* Na3PaU2Se6 (space group C2/m): r2SCAN+rVV10 mean Bader charge (Na) 0.86 e, mean Bader charge (Pa) 1.93 e, mean Bader charge (U) 1.75 e, mean Bader charge (Se) -1.33 e
* LaAgPb (space group P6₃mc): r2SCAN mean Bader charge (La) 1.49 e, mean Bader charge (Ag) -0.61 e, mean Bader charge (Pb) -0.87 e
* C₅H₄N₄O (space group P2₁/c): r2SCAN+rVV10 mean Bader charge (C) 0.41 e, mean Bader charge (H) 0.25 e, mean Bader charge (O) -0.73 e, mean Bader charge (N) -0.57 e
* Cs2SrCu2I6 (space group C2/m): r2SCAN+rVV10 mean Bader charge (Cs) 0.85 e, mean Bader charge (Sr) 1.52 e, mean Bader charge (Cu) 0.35 e, mean Bader charge (I) -0.65 e
* ZrRhPdAu (space group Pmmm): r2SCAN mean Bader charge (Zr) 1.82 e, mean Bader charge (Rh) -0.60 e, mean Bader charge (Pd) -0.49 e, mean Bader charge (Au) -0.73 e
* C₁₃H₉N₂O₃ReS (space group P1̄): r2SCAN+rVV10 mean Bader charge (N) -1.33 e, mean Bader charge (H) 0.08 e, mean Bader charge (Re) 1.51 e, mean Bader charge (C) 0.35 e, mean Bader charge (O) -1.22 e, mean Bader charge (S) -0.48 e
* FeB₂O₄ (space group P1̄): r2SCAN+U mean Bader charge (Fe) 1.51 e, mean Bader charge (B) 2.43 e, mean Bader charge (O) -1.59 e
* Y3AlSi3 (space group Cmcm): r2SCAN mean Bader charge (Y) 1.52 e, mean Bader charge (Al) 0.62 e, mean Bader charge (Si) -1.73 e
* CuSc6S4 (space group Cmcm): r2SCAN mean Bader charge (Cu) -2.29 e, mean Bader charge (Sc) 1.48 e, mean Bader charge (S) -1.65 e
* MgTi₂O₅ (space group Cmcm): r2SCAN mean Bader charge (Mg) 1.77 e, mean Bader charge (Ti) 2.26 e, mean Bader charge (O) -1.26 e
* Y₂Pd₂Si₃ (space group Cmcm): r2SCAN mean Bader charge (Y) 1.67 e, mean Bader charge (Pd) -0.82 e, mean Bader charge (Si) -0.57 e
* Sn₄SbSeS₂ (space group P2/m): r2SCAN+rVV10 mean Bader charge (Sn) 0.87 e, mean Bader charge (Sb) -0.57 e, mean Bader charge (Se) -0.91 e, mean Bader charge (S) -0.99 e
* ScCuSi (space group Pnma): r2SCAN mean Bader charge (Sc) 1.56 e, mean Bader charge (Cu) -0.49 e, mean Bader charge (Si) -1.07 e
* Ba₃Cu₆Ga₅ (space group Immm): r2SCAN mean Bader charge (Ba) 1.13 e, mean Bader charge (Cu) -0.32 e, mean Bader charge (Ga) -0.30 e
* Ag₄ICl₈ (space group C2/m): r2SCAN+rVV10 mean Bader charge (Ag) 0.68 e, mean Bader charge (I) 1.07 e, mean Bader charge (Cl) -0.48 e
* CoRuAs₆ (space group C2/m): r2SCAN mean Bader charge (Co) 0.15 e, mean Bader charge (Ru) -0.02 e, mean Bader charge (As) -0.02 e